Simulation summary

## Al7 As6 Ga2 P3 [Cm]
PBE results
ΔHf: -0.48 eV per atom

## ordered WS1.5Te0.5 [Pmn21], 2D sheet, 1 monolayer
r²SCAN+D3(BJ) results
ΔHf: -0.66 eV per atom